When the (100) surface of CsCuSe [Cmcm] (8.2 Å film) is calculated with PET-MAD-S 1.6 (machine-learned potential), the surface energy is 0.3 J/m2. We ran r²SCAN on an In<sub>Cr</sub> center in CrIr<sub>3</sub> [Pm-3m] (on 1 of 8 sublattice sites) and found that its density of states within about 0.4 eV of the Fermi level is 0.720 states/eV per atom, its spin polarisation near the Fermi level is 27.63 %, its net spin moment of the cell is 8.83 μB and its largest spin moment on one atom is 2.525 μB. When MnHgC<sub>4</sub>N<sub>4</sub>Se<sub>4</sub> [P1] is calculated with LDA, the largest spin moment on one atom is 4.588 μB. We ran PBEsol+D3(BJ) on a free-standing 2D crystal of In<sub>5</sub>GaTeSe<sub>5</sub> [Cm] (1 layer thick) (remark: doubtful) and found that its electron affinity is 4.4 eV. We ran PBEsol on Al<sub>4</sub>Sb<sub>3</sub>P [P-43m] and found that its lattice constant a is 5.989 Å. We ran r²SCAN+SOC on a neutral Si vacancy in MgRhSi2 [Cmcm] (32-atom cell) and found that its density of states within about 0.4 eV of the Fermi level is 0.273 states/eV per atom. When SrCa<sub>2</sub>Te<sub>3</sub> [Immm] is calculated with HSE06, the calculated smallest direct gap is 3.076 eV. When a V<sub>Ru</sub><sup>0</sup> center (next to 12 Ru) in Ru<sub>3</sub>Co [P-6m2] (Co-rich case, periodic cell with 36 atoms) is calculated with HSE06 (remark: doubtful: it includes the strain energy of another functional's geometry), the formation energy is 1.7 eV. When a C<sub>P</sub> center (site 4 of 5) in In<sub>5</sub>GaP<sub>5</sub>As [P3m1] (on 1 of 20 sublattice sites) is calculated with HSE06 (remark: doubtful: it includes the strain energy of another functional's geometry), the substitution energy is 3.6 eV. When a V<sub>Zr</sub><sup>0</sup> center in ZrCu<sub>4</sub>Zn [F-43m] (simulation box of 24 atoms) is calculated with r²SCAN+D3(BJ)-ATM, the density of states within about 0.4 eV of the Fermi level is 0.465 states/eV per atom. When CoCuSn<sub>2</sub> [P-3m1] is calculated with PET-OMat-S (machine-learned potential), the bulk modulus is 96 GPa. We ran r²SCAN+SOC on the Ag<sub>6</sub>InAl (11-20) surface [R-3] (film 11.5 angstroms in thickness) and found that its work function is 4.1 eV. When an Ag<sub>Co</sub> center in Ba<sub>2</sub>UCoO<sub>6</sub> [Fm-3m] (on 1 of 4 sublattice sites) is calculated with optB86b-vdW+U+SOC, the net spin moment of the cell is 5.514 μB, the largest spin moment on one atom is 1.605 μB and the largest orbital moment on one atom, in size is 0.283 μB. We ran SevenNet-0 (machine-learned potential) on Ga substituting for Zn (site 3 of 3) in MgCd2Zn3Te6 [Pm] (1 in 12) and found that its substitution energy is 0.3 eV. We ran HSE06 on a Hg<sub>Cd</sub> center (next to 4 Te) in PbCd<sub>2</sub>STe<sub>2</sub> [P3m1] (on 1 of 8 sublattice sites) and found that its calculated widest gap near the Fermi level is 1.435 eV and its calculated gap between filled and empty levels is 1.435 eV. We ran PET-OMat-S (machine-learned potential) on a C<sub>i</sub><sup>0</sup> center in Mn<sub>2</sub>Fe<sub>3</sub>Ga<sub>3</sub> [Pmmm] (supercell size: 32 atoms, reference: pure elements) and found that its formation energy is -0.1 eV.